{"formula": "tetragonal SrTmPb", "sg": "I4/mmm", "xc": "DFT (r2SCAN)", "volume [Å³/atom]": 34.0}